Within r²SCAN+rVV10, 1T-SnSe₂ (P3̄m1) is found to have a density of 5.82 g/cm³, an energy above competing phases of -67 meV/atom and a cohesive energy of 3.40 eV/atom. In the lab, it shows a density of 6.01 g/cm³ (trigonal) and a cohesive energy of 3.03 eV per atom (heats of formation). Within r²SCAN+rVV10, TlLuSCl₂ (Pnma) is found to have a density of 6.16 g/cm³ and a cohesive energy of 4.52 eV/atom. Within r2SCAN, Ni₂BeZn (Fm3̄m) is found to have a density of 7.73 g/cm³, an energy above competing phases of 98 meV/atom, a cohesive energy of 3.90 eV/atom and a states at Fermi level of 0.36 per eV per atom. Within r²SCAN+rVV10, Sm₃TiSb₅ (P6₃/mcm) is found to have a density of 7.92 g/cm³, an energy above competing phases of 44 meV/atom and a states at Fermi level of 0.35 per eV per atom. tetragonal V₅Si₃ was studied in PBE, where its density equals 5.39 g/cm³, its energy above competing phases equals -74 meV/atom, its cohesive energy equals 5.66 eV/atom and its states at Fermi level equals 0.65 per eV per atom. Experimentally, it has a density of 5.36 g/cm³ (tetragonal). Within r2SCAN, Sr₂MgPoO₆ (R3̄) is found to have a density of 6.29 g/cm³, an energy above competing phases of -32 meV/atom and a cohesive energy of 4.74 eV/atom. FeNiAs2 (Pmma) was studied in r2SCAN, where its density equals 7.59 g/cm³, its energy above competing phases equals 32 meV/atom, its cohesive energy equals 3.94 eV/atom and its states at Fermi level equals 0.54 per eV per atom. CuMgMn₃Ti₃O₁₂ (P1) was studied in r2SCAN, where its density equals 4.73 g/cm³ and its energy above competing phases equals 57 meV/atom. RbPO₃ (P2₁) was studied in PBE, where its density equals 2.78 g/cm³ and its cohesive energy equals 4.96 eV/atom. Na3SnNb2N5 (R3m) was studied in r2SCAN, where its density equals 5.07 g/cm³ and its cohesive energy equals 4.67 eV/atom. Within r²SCAN+rVV10, Cs₂Co₂O₅ (R3̄m) is found to have a density of 4.67 g/cm³ and a cohesive energy of 4.21 eV/atom. Within r²SCAN+rVV10, As2SeS2 (Pmn21) is found to have a density of 3.73 g/cm³, an energy above competing phases of 65 meV/atom and a cohesive energy of 3.10 eV/atom. Mo₃S₄ (P1̄) was studied in r2SCAN, where its density equals 6.07 g/cm³, its energy above competing phases equals 80 meV/atom, its cohesive energy equals 4.86 eV/atom and its states at Fermi level equals 0.36 per eV per atom. In experiments on Mo3S4 (R-3), the density is 5.2 g/cm³ (X-ray density from lattice parameters). Ag3Pd5O12 (Immm) was studied in r2SCAN, where its density equals 7.51 g/cm³, its energy above competing phases equals 3 meV/atom, its cohesive energy equals 3.59 eV/atom and its states at Fermi level equals 0.28 per eV per atom. Within r2SCAN, Ti₃Co₄Si₃ (P3m1) is found to have a density of 5.96 g/cm³ and a cohesive energy of 5.38 eV/atom. Within r2SCAN, Mg₂Hg₄Si₃Te₁₁ (P1) is found to have a density of 5.68 g/cm³, an energy above competing phases of 65 meV/atom and a cohesive energy of 2.48 eV/atom. LaNiO3 (Pnma) was studied in r²SCAN+U, where its density equals 7.16 g/cm³, its energy above competing phases equals -41 meV/atom and its states at Fermi level equals 0.11 per eV per atom. In experiments on LaNiO3 (rhombohedral, R-3c), the density is 7.219 g/cm³. Within r2SCAN, YBeC4 (I41/amd) is found to have a density of 3.62 g/cm³, a cohesive energy of 6.43 eV/atom and a states at Fermi level of 0.137 per eV per atom. Within r²SCAN+rVV10, Cs₅AuSeI₂ (P4/nmm) is found to have a density of 4.84 g/cm³, an energy above competing phases of 39 meV/atom and a cohesive energy of 2.75 eV/atom. Within r²SCAN+rVV10, Mg₉Bi₈ (R3m) is found to have a density of 6.35 g/cm³, an energy above competing phases of 50 meV/atom and a cohesive energy of 2.38 eV/atom. La₂NS (P6₃/mmc) was studied in r²SCAN+rVV10, where its density equals 6.16 g/cm³, its cohesive energy equals 6.06 eV/atom and its states at Fermi level equals 0.45 per eV per atom. Within r²SCAN+U, Al₃MoO₆ (R3̄) is found to have a density of 4.88 g/cm³ and an energy above competing phases of 19 meV/atom. Li2ZnV3O8 (R3) was studied in r²SCAN+U, where its density equals 4.24 g/cm³ and its energy above competing phases equals 31 meV/atom. cubic perovskite CsCaBr3 (Pm-3m) was studied in r²SCAN+rVV10, where its density equals 3.79 g/cm³, its energy above competing phases equals -14 meV/atom and its cohesive energy equals 3.74 eV/atom. In experiments on CsCaBr3 (Pm-3m), the density is 3.72 g/cm³ (Eu2+-doped).